Simulation summary

ωB97X-D3(BJ) run on reactant complex (RC) of the protolysis Sn(NH2)3Cl(g) + NH3(g) → Sn(NH2)4(g) + HCl(g), S = 0 finished: entropy difference ΔS vs. free reactants (298 K, 1 bar) = -134.7 J/(mol K), Hirshfeld charge of the first reactant fragment = -0.21 e
optB86b-vdW on r²SCAN geometries run on MoC [P-6m2], Au migration by the interstitial mechanism (remark: not checked against measurements) finished: activation energy for migration within the (001) plane = 2.42 eV, upper bound on the migration barrier for three-dimensional diffusion = 3.62 eV, highest saddle-point energy along the Au diffusion path relative to bulk Au = 13.59 eV, ΔE (true interstitial − most stable form, on a host atom's site) = 1.92 eV, migration barrier for purely interstitial diffusion, without occupying a host lattice site = 4.09 eV
r²SCAN on HSE06 geometries run on monoclinic ZrO2 [P21/c], defect pair of an O self-interstitial and Hf replacing Zr (O(i)–Hf(Zr)), charge -1, spin 1/2, about C1 symmetry, nucleus: Zr with 8 O at 2.07 to 2.33 Å, 2.11 Å from the atom with the most spin (remark: this charge is never the stable one; the isotropic part is numerically unsure by about 3 MHz; the isotropic part lacks core polarization; in a test radical the isotropic part was over 25% off the all-electron value) finished: isotropic ⁹¹Zr HFCC = 14.1 MHz
transition-state theory on r²SCAN+rVV10 run on diamond(100)-(2×1), with one H on each dimer atom, etch step (*C)2(*CH)CH + HF(g) → (*C)(*CH)CHF + *CH (HF breaking the C-C back bond), 1.01 nm² surface cell (remark: this method missed its lab check on barriers) finished: log10(r/s⁻¹) for barrier crossing per vacant site from the gas at 1 Torr and 25 °C = -69.7, log10(r/s⁻¹) for barrier crossing per vacant site from the gas at 1 Torr and 250 °C = -38.6, log10(r/s⁻¹) for barrier crossing per vacant site from the gas at 1 Torr and 600 °C = -22.0, log base 10 of the per-second reaction rate constant of the adsorbed species at 25 °C = -64.0
r²SCAN with half a core hole run on amorphous InGaZnO4 of low density (5.24 g/cm³), O atom (neighbours Zn at 1.99 Å (which has 4 O), Zn at 2.08 Å (4 O), In at 2.10 Å (5 O), In at 2.19 Å (6 O)), defect-free, quenched sample 6, 1 eV broadening, energy scale calibrated to ZnO's measured peak (remark: such values missed their lab check; a learned potential made the glass) finished: O K-edge absorption onset at a cross section of 0.25 Mb = 531.93 eV, center of mass of the O K-edge XAS spectrum between 528 and 548 eV = 538.58 eV, O K-edge XAS peak position (1st of 2 peaks) = 534.4 eV, O K-edge XAS peak position (peak 2 of 2) = 538.5 eV
LAK on r²SCAN geometries run on 4H-SiC (P63mc) with V on 6.25% of the Si sites (3.0×10²¹ cm⁻³), periodic array of neutral dopants, site beside 4 C (quasi-cubic), at the undoped r2SCAN lattice, no spin-orbit coupling (remark: not checked against measurements) finished: mean energy of the second-lowest majority-spin V d level in the conduction band above the valence band edge = 4.99 eV, bottom of the second-lowest majority-spin vanadium d level in the conduction band above the valence band edge = 4.19 eV, upper edge of the second-lowest majority-spin V d resonance in the conduction band relative to the VBM = 5.77 eV, electron occupancy of the next-to-lowest majority-spin V d level lying in the conduction band = 0.0 %, fraction of the second-lowest majority-spin V d conduction-band state localized on V = 31 %
PBEsol ΔSCF on r²SCAN+rVV10 geometries run on chlorinated α-Al2O3 (0001), terminal Cl at 5.1 nm⁻², bridging OH at 5.1 nm⁻², Si atom (in C4H13N2Si; bonded to H and 2 N, and to O of the surface) of the adsorbed product of the step O-H* + SiH(NMe2)3 → O-SiH(NMe2)2* + HNMe2, surface concentration Γ = 0.73 nm⁻² (remark: not checked against measurements; the product may have lower forms) finished: ΔBE(Si 2p3/2) relative to Si bonded to H and 3 N in gas-phase SiH(NMe2)3 = 2.36 eV
PBE0-D3(BJ) on r²SCAN+rVV10 geometries run on amorphous Si28B6P4O75 (BPSG, 3 B : 2 P : 14 Si), reaction P=O + HCl → P(Cl)-OH of one molecule with one P=O bond, for the bond with the lowest-energy transition state found (remark: barely checked against measurements; the glass is a bond-switching model; probably about 0.2 eV too low, to judge by coupled cluster on molecules; the molecule may have easier ways to react) finished: E_act with respect to the molecule's most favorable state next to the bond = 1.09 eV
ωB97X-D3(BJ) run on gaseous PdCl2(tmeda), name: dichloro(tetramethylethylenediamine)palladium finished: Pd–Cl interatomic distance (central atom to ligand) = 2.269 angstrom, Pd–N interatomic distance (central atom to ligand) = 2.106 angstrom, angle between two Pd–Cl bonds = 92 degrees, minimum Cl-Pd-N angle = 91 degrees, maximum Cl–Pd–N valence angle = 176 degrees, angle between two Pd–N bonds = 86 degrees
r²SCAN+rVV10 run on substitutional Sc on the S site in freestanding 2H-WS2 monolayer (remark: such values missed their lab check) finished: charge-state transition level (0/+) referenced to the VBM = 0.34 eV, charge-state transition level (0/+) under the CBM = 1.63 eV, absolute (+1/0) transition level (vacuum level = 0) = -5.61 eV, charge-state transition level (−/0) referenced to the VBM = 1.57 eV, charge-state transition level (−/0) under the CBM = 0.40 eV, absolute (0/-1) transition level (vacuum level = 0) = -4.38 eV
r2SCAN run on α-quartz GeO2 [P3121], Al on Ge's site next to Si on Ge's site, charge -1, C1 symmetry, local vibrational mode: the 11th highest of 11, in a phonon gap (remark: may lie within the host's longitudinal optical band) finished: fraction of the mode's kinetic energy localized on the defect's Al atom = 0.17, KE(O)/KE(mode) for O at 1.75 Å from defect Al (maximum over 3 such atoms) = 0.13, proportion of the vibrational mode's kinetic energy carried by an O neighbour 1.75 Å away from the Al of the defect (2nd greatest share of 3 such neighbours) = 0.12, modal KE fraction (O neighbour, 1.59 Å from defect Si) = 0.09, KE(O)/KE(mode) for O at 1.64 Å from defect Si (higher ratio of 2 such atoms) = 0.04, KE(O)/KE(mode) for O at 1.64 Å from defect Si (lower ratio of 2 such atoms) = 0.04
r²SCAN with HSE06 band edges run on cubic TiSrO3, Pd replacing Sr (PdSr) (remark: less sure for a partly filled d or f shell; the host's gap is unsure) finished: charge-state transition level (+/2+) referenced to the VBM = 1.07 eV, charge-state transition level (+/2+) under the CBM = 2.26 eV, charge-state transition level (0/+) referenced to the VBM = 1.52 eV, charge-state transition level (0/+) under the CBM = 1.81 eV
B2GP-PLYP-D3(BJ)//ωB97X-D3(BJ) run on gas-phase dissociation NbCl5(PMe3) → NbCl5 + PMe3 (remark: not checked against measurements) finished: bond dissociation energy (BDE) at 0 K = 1.49 eV
r2SCAN run on amorphous In-Ga-Zn oxide (In:Ga:Zn = 1:2:1), metal atom (of those within 4 Å) whose 1s level changes most at interstitial H (charge +1) (remark: such values missed their lab check, which had only other elements; a learned potential made the glass; some sites include a lasting rearrangement of the glass) finished: mean abs(C_Q) of ¹¹⁵In over 10 sites where the atom is In = 240 MHz, lowest absolute value of C_Q(¹¹⁵In) across 10 sites occupied by indium = 147 MHz, ¹¹⁵In nuclear quadrupole coupling constant C_Q (absolute value, maximum over 10 indium sites) = 402 MHz, standard deviation (1σ) of the magnitude of the ¹¹⁵In quadrupolar coupling constant C_Q over 10 In sites = 74 MHz, average magnitude of C_Q = e²qQ/h for ¹¹⁵In over the 4 sites with In–O coordination number 5 = 253 MHz, average magnitude of C_Q = e²qQ/h for ¹¹⁵In over the 5 sites with In–O coordination number 6 = 239 MHz
r2SCAN run on Ru [Fm-3m], (111)[1-10] shear loading, all other σ_ij = 0 finished: stiffness of the softest long-wavelength acoustic mode at a shear strain of 7% = 127.8 GPa
RPBE on r²SCAN geometries run on substitutional germanium on an titanium site in a-Ti35Al15N50, averaged over the different sites (remark: not checked against measurements; a learned potential made the glass) finished: site-substitution energy against elemental bulk Ge and Ti = 3.64 eV
rev-vdW-DF2 run on antiparallel-oriented InTe bilayer (GaSe-type), AbbA-BaaB, bottom-up stacking notation, uppercase anions (remark: not checked against measurements) finished: ω_shear (rigid layers) = 11.0 1/cm, layer-breathing mode (LBM) frequency for rigid layers = 20.8 1/cm
r²SCAN on r²SCAN+rVV10 geometries run on 6-cation-layer rutile (P42/mnm) TiO2(110) slab in vacuum, bare 2×1 supercell of 38 Å² with 1 Ge substituting for Ti, dopants in cation layer 2 from the surface (remark: not checked against measurements) finished: solution energy (taking up rutile GeO2 and giving off rutile TiO2) = 0.284 eV per Ge, E_vac offset change vs. undoped film (dopant-side face − far face) = -0.02 eV
B3LYP-D4/C-PCM with no outer waters run on [Fe(C8H4O4)(H2O)4]⁺(aq), octahedral, sextet, ligand bound by 2 carboxyl O; ligand, in any protonation state: phthalate finished: O-H bond distance (most positive H) = 0.973 angstrom, ZPE = 540.4 kJ/mol, co-ordination number of the iron centre = 6
r2SCAN run on α-Ge, Al on a lattice site (AlGe), at the measured lattice, charge -1, Td symmetry, local vibrational mode: the only one, 3-fold degenerate finished: fraction of the mode's kinetic energy localized on the defect's Al atom = 0.76, fraction of the mode's kinetic energy on a Ge atom 2.44 Å from the defect's Al atom (largest fraction among 4 such atoms) = 0.06, 2nd largest fractional contribution to the mode kinetic energy among the 4 Ge neighbours 2.44 Å away from the Al of the defect = 0.06, fraction of the mode's kinetic energy on a Ge atom 2.44 Å from the defect's Al atom (3rd largest fraction among 4 such atoms) = 0.06, fraction of the mode's kinetic energy on a Ge atom 2.44 Å from the defect's Al atom (4th largest fraction among 4 such atoms) = 0.06
r2SCAN run on amorphous Ga-Zn mixed oxide with a molar Ga-to-Zn ratio of 1:5, O atom (bonded to 1 Ga and 3 Zn; 3.50 Å from the defect) at interstitial H (charge -1; as a hydroxyl; nearest metals Zn at 2.5 Å, Zn at 2.5 Å, Zn at 2.8 Å, Zn at 2.9 Å and Ga at 3.0 Å) (remark: such values missed their lab check; a learned potential made the glass; metals trap two of the electrons, and in HSE06 such forms are almost never as stable as charge +1; includes a lasting rearrangement of the glass) finished: ¹⁷O quadrupole coupling C_Q (eQV_zz/h) = 2.98 MHz, EFG tensor asymmetry = 0.54
r²SCAN + one-dimensional multiphonon theory with HSE06 coupling run on zinc-blende GaAs, As self-interstitial (As(i)), spin state with total moment 0 μB for defect charge +1 and 1 μB for defect charge 0, metastable form of the defect at charge +1 (remark: such values missed their lab check badly, and real capture can be far faster) finished: direct multiphonon-emission cross section for valence-band hole capture at 300 K, q = 0 = 2.9e-17 cm²
HSE06-D3//r²SCAN+rVV10 run on Mo(CO)6 on an isolated h-BN monolayer (no support), molecular adsorption, coverage 0.74 nm⁻² (remark: not checked against measurements) finished: binding energy to the surface (negative if bound) = -0.43 eV
transition-state theory on rev-vdW-DF2//r²SCAN+rVV10 run on hydroxylated bixbyite In2O3(111), with 3.4 bridging OH per nm², reaction O-H* + InMe2(dmp) → O-InMe2* + NMe2Pr (first ligand exchange; dmp = 3-dimethylaminopropyl), 1.78 nm² cell (remark: r2SCAN+rVV10 missed its lab check on barriers; a higher saddle may lie on the way) finished: log10[k(100 °C)/s⁻¹], starting from the adsorbed state = 2.6, log10[k(200 °C)/s⁻¹], starting from the adsorbed state = 4.6, log10[k(300 °C)/s⁻¹], starting from the adsorbed state = 6.0, log10[k(400 °C)/s⁻¹], starting from the adsorbed state = 6.9
r2SCAN run on interstitial O atom in the vicinity of the a-HfO2/a-InGa3Zn2O8 interface, 0.7 Å from interface 1 in a-HfO2, bonded to 1 O for q = +2 and to 2 Hf + 2 Zn for q = -2 (remark: one site in one model; the glass itself may hold the carrier; includes a wider rearrangement of the stack; not converged with the cell's size; the same calculation in HSE06 missed its lab check) finished: defect level (0/-2) above E_V of a-InGa3Zn2O8 = 1.00 eV
PBEsol on HSE06 geometries run on alpha-GaN, defect pair of P replacing N and Mn replacing Ga (PN–MnGa), charge 0, spin 2, about C3v symmetry, nucleus: Mn with 3 N at 1.99 Å and 1 P at 2.24 Å, part of the defect and with the most spin (remark: transition-metal guests' couplings missed their lab check; the orbital term is left out, and may be large) finished: ⁵⁵Mn isotropic hyperfine coupling constant = -76.8 MHz, A_aniso(⁵⁵Mn) (A∥ = A_iso + 2A_aniso) = -26.3 MHz
r²SCAN ΔSCF on r²SCAN+rVV10 geometries run on hydroxyl-covered m-HfO2(-111) with terminal OH at 2.3/nm², bridging OH at 2.3/nm² and H2O at 2.3/nm², Mo atom (bonded to 2 O and 2 Cl, and to 2 O of the surface) of intact adsorbed MoO2Cl2, surface concentration Γ = 0.76 nm⁻² (remark: its lab check passed, but had no case like this; its calibration, in a metal, may not carry over; a bond of the surface opens; less sure, as electrons probably drifted into a level that the hole pulls down; functionals disagree widely; less sure for a transition metal in a compound) finished: Mo 3d5/2 BE (vs. E_vac of the adsorbate-free surface, one-point calibration to experiment) = 237.54 eV
r2SCAN run on 2H-WSe2, defect pair of P replacing Se and Mo replacing W (PSe–MoW), 2H polytype, at the measured lattice, charge -1, atom: Mo with 1 P at 2.44 Å and 5 Se at 2.52 to 2.53 Å, part of the defect finished: net Bader charge on Mo in the ground state = 0.96 e
PBEsol on HSE06 geometries run on zircon-type HfSiO4, Co replacing Hf (CoHf), charge 0, spin 5/2, about Cs symmetry, nucleus: O with 1 Si at 1.63 Å, 1 Co at 1.98 Å and 1 Hf at 2.23 Å, 1.98 Å from the atom with the most spin finished: isotropic ¹⁷O HFCC = -15.6 MHz, anisotropic part b of the ¹⁷O hyperfine interaction (A∥ = a_iso + 2b) = -2.22 MHz, spin-up minus spin-down electron count in the atom's Voronoi cell = 0.169 electrons
r²SCAN+rVV10 run on otherwise hydrogen-covered (11-20) face of 4H-SiC, reaction F* + H* → HF(g) (recombinative desorption) at two bonded surface atoms (Si-F and C-H), 1.07 nm² supercell (remark: this method missed its lab check on barriers) finished: activation energy E_a = 3.98 eV, activation barrier for the reverse reaction, starting from the adsorbed products = 0.05 eV, overall activation energy (maximum energy increase from any state to any later state, including desorption) = 4.56 eV
HISS run on β-Si3N4 [P63/m], defect pair of O replacing N and Al replacing Si (ON–AlSi), N site in a shell of 3 Si, mean radius 1.73 Å, charge states 0 and -1 with net moments of 0 μB and 1 μB respectively (remark: one charge is never the lowest (negative U); such values missed their lab check) finished: E_abs for electron photoemission to the conduction band from q = -1 (vertical) = 4.31 eV, classical (Franck-Condon) emission energy for radiative hole capture at charge -1 = 2.32 eV
r²SCAN ΔSCF on r²SCAN+rVV10 geometries run on bare Rh(111), Cl atom (bonded to Nb, and to Rh of the surface; one of 2 alike) of intact adsorbed NbCl5, coverage 1.01 per nm² (remark: not checked against measurements; at best metastable, as a reacted form is lower) finished: ΔE_B(Cl 2p3/2) + Φ(adsorbate-free surface), relative to the average over 5 Cl bonded to Nb in gaseous NbCl5 = -2.13 eV, initial-state part of the Cl 2p3/2 shift (relative to Cl bonded to Nb in gaseous NbCl5, a mean over 5 such atoms, after adding the adsorbate-free surface's work function) = 0.35 eV, final-state (screening) part of the Cl 2p3/2 shift (relative to Cl bonded to Nb in gaseous NbCl5, a mean over 5 such atoms, after adding the adsorbate-free surface's work function) = -2.48 eV